r2SCAN run on Pb3Ga3Ge2SbO14 (space group P321), Cu substituting for Pb, 1 in 6 finished: net spin moment of the cell = 1 μB, largest spin moment on one atom = 0.671 μB